Computed values

Calculations on a neutral K-on-Au antisite (K_Au) in RbKAuSb (space group Ama2, #40) (32-atom supercell, referenced to the pure elements) with GGA-PBEsol yield a formation energy of 0.98 eV.
Calculations on a neutral U-on-Pd antisite in UPdSb2 (space group P4/nmm) (32-atom cell, μi = μi(pure element)) with rVV10 (remark: doubtful: it includes the strain energy of another functional's geometry) yield a formation energy of 1.74 eV.
With SevenNet-l3i5 (machine-learned potential), we obtain for a neutral Ga-on-Sb antisite (Ga_Sb) (site 3 of 8) in GaAl7Sb8 (space group Cm, #8) (32-atom supercell, referenced to the pure elements) a formation energy of 0.92 eV.
With GGA-PBEsol, we obtain for a neutral Si monovacancy (V_Si) (site 5 of 5) in Sn2Si5CGe6 (space group P1, #1) (28-atom supercell, referenced to the pure elements) a formation energy of 0.81 eV.
With r²SCAN, we obtain for a neutral Se vacancy (4-fold site) in GeSe (space group Cm) (30-atom cell, Ge-rich) a formation energy of 1.65 eV.
With PET-MAD-S 1.6 (machine-learned potential), we obtain for a neutral Ga-on-Zn antisite (Ga_Zn) (4-fold site) in YZn2Ga2 (space group P4/nmm, #129) (30-atom supercell, referenced to the pure elements) a formation energy of 0.08 eV.
Calculations on a neutral Te monovacancy (V_Te) (site 7 of 10) in MgCdZn8Te10 (space group P1, #1) (40-atom supercell, referenced to the pure elements) with HSE06 (remark: doubtful: it includes the strain energy of another functional's geometry) yield a formation energy of 3.33 eV.
With GGA-PBEsol, we obtain for a neutral I monovacancy (V_I) (2-fold site) in Zn3PBrI2 (space group Pm, #6) (28-atom supercell, referenced to the pure elements) a formation energy of 3.04 eV.
Calculations on a neutral Ba monovacancy (V_Ba) (next to 3 Au) in Ba8Au5Ag (space group I-4, #82) (28-atom supercell, referenced to the pure elements) with GGA-PBEsol yield a formation energy of 1.24 eV.
Calculations on a neutral Pa monovacancy (V_Pa) in protactinium diphosphide (space group P4/nmm, #129) (24-atom supercell, P-rich conditions) with LDA+SOC (remark: doubtful: it includes the strain energy of another functional's geometry) yield a formation energy of 2.68 eV.
Calculations on a neutral In monovacancy (V_In) in La7In (space group Fm-3m, #225) (32-atom supercell, La-rich conditions) with r²SCAN (remark: doubtful) yield a formation energy of 0.88 eV.
Calculations on a neutral Pd-on-Al antisite (Pd_Al) in RhPdNiAl (space group F-43m, #216) (32-atom supercell, referenced to the pure elements) with r2SCAN+rVV10 (remark: doubtful: it includes the strain energy of another functional's geometry) yield a formation energy of 2.38 eV.
Calculations on a neutral S vacancy (site 4 of 8) in ZrWMo2S8 (space group P3m1) (36-atom cell, from the pure elements) with HSE06 (remark: doubtful: it includes the strain energy of another functional's geometry) yield a formation energy of 3.35 eV.
Calculations on a neutral Ru-on-Sc antisite in ScRu2Ge2 (space group I4/mmm) (25-atom cell, from the pure elements) with HSE06 (remark: doubtful: it includes the strain energy of another functional's geometry) yield a formation energy of 4.38 eV.
With PET-MAD-S 1.6 (machine-learned potential), we obtain for a neutral Pd-on-In antisite (Pd_In) in Pd5InGe (space group P4/mmm, #123) (28-atom supercell, referenced to the pure elements) a formation energy of 1.99 eV.
With HSE06, we obtain for a neutral Ta-on-Fe antisite in HfTaFe4 (space group F-43m) (24-atom cell, from the pure elements) (remark: doubtful: it includes the strain energy of another functional's geometry) a formation energy of 0.98 eV.
Calculations on a neutral Y monovacancy (V_Y) (13-fold site) in Y8Ru (space group P-62m, #189) (27-atom supercell, Y-rich conditions) with vdW-DF-cx (remark: doubtful: it includes the strain energy of another functional's geometry) yield a formation energy of 2.14 eV.
With GGA-PBEsol, we obtain for a neutral Ca-on-Sb antisite (Ca_Sb) (site 3 of 3) in Ca2TiPd3Sb4 (space group P-4m2, #115) (30-atom supercell, referenced to the pure elements) a formation energy of 3.63 eV.
With r²SCAN, we obtain for a neutral W-on-Mo antisite (W_Mo) in Ta3W2Mo3 (space group R-3m, #166) (32-atom supercell, referenced to the pure elements) a formation energy of 0.15 eV.
With r2SCAN+SOC, we obtain for a neutral Cu interstitial defect (Cu_i) in NaLa2TlTe4 (space group P2/m, #10) (32-atom supercell, referenced to the pure elements) (remark: doubtful: it includes the strain energy of another functional's geometry) a formation energy of 1.44 eV.
Calculations on a neutral Ni monovacancy (V_Ni) (site 2 of 3) in Fe4Ni3 (space group P-1, #2) (28-atom supercell, Fe-rich conditions) with optB88-vdW (remark: doubtful: it includes the strain energy of another functional's geometry) yield a formation energy of 2.07 eV.
With GGA-PBEsol, we obtain for a neutral Sb vacancy (site 1 of 2) in Al3As2Sb (space group Pm) (48-atom cell, from the pure elements) a formation energy of 2.94 eV.
Calculations on a neutral Pd monovacancy (v_Pd) in VPt6Pd (space group P4/mmm, #123) (32-atom supercell, referenced to the pure elements) with r²SCAN (remark: doubtful: it includes the strain energy of another functional's geometry) yield a formation energy of 0.77 eV.
Calculations on a neutral Se vacancy (next to 6 Sc) in CaSc4Se5 (space group C2/m) (30-atom cell, from the pure elements) with r²SCAN (remark: doubtful: it includes the strain energy of another functional's geometry) yield a formation energy of 4.16 eV.